{"compound": "Ge3 Si1 W8", "space_group": "P422, #89", "method": "HSE", "atomic volume [Å^3/atom]": 14.9}